Computed values

Task: estimate the PET-OMat-S (machine-learned potential) result for Ga<sub>3</sub>AlN<sub>4</sub> (P-43m) (+1% biaxial strain in the (001) plane).
Answer: mean atomic volume 11.6 A^3/atom